Formula & Symmetry & System & Functional & Electron affinity (EA) [eV] \\
\hline
HgZn3S4 & Pmn21 & (100) surface, ending in S over 2 Zn, from the bulk band edges & HSE06 hybrid DFT & 4.18 \\
Ba$_{5}$Bi$_{2}$O$_{10}$ & Cc & (0 0 1) face, half a layer of O termination above Ba and O, from the bulk band edges & r2SCAN meta-GGA & 1.32 \\
SnRuTe & P21/c & (010) surface, ending in Sn over Te, from the bulk band edges & HSE06 hybrid DFT & 4.63 \\
Ba2BiInSe5 & Cmc21 & (100) surface, ending in Ba2BiInSe5 over Ba2BiInSe5, from the bulk band edges & r2SCAN+rVV10 & 3.54 \\